DFT results

| Formula | Space group | System | Method | Calculated electronic band gap [eV] |
|---|---|---|---|---|
| TiTaW2 (110) surface | F-43m, #216 | slab thickness = 6.7 Å | N12 | 0.00 |